Computed values

La2Mn12P7 in P-6 | DFT (r2SCAN) | P 3p electron count per atom (filled states): 4.0 | centre of gravity of the occupied P 3p states with respect to the Fermi energy: -4.59 eV
Cs2Rb5O2Br3 in I4/mmm | r2SCAN+rVV10 | E(VB) − E(VB−1): 0.00 eV